We ran r2SCAN+U on NaCr2F6 (space group P21) and found that its maximum on-site magnetic moment is 3.03 μB, its magnetisation μ_0M is 0.00 T and its energy change from FM to the most stable non-FM ordering is -3 meV per magnetic atom.

When Na2PO3 (space group C2/m) is calculated with r2SCAN, the magnetic moment is 0.0 μB per atom.